Simulation summary

When the Σ29 (520)[001] symmetric tilt grain boundary in bcc W is calculated with r2SCAN meta-GGA, the shortest tungsten-tungsten distance is 2.51 Å.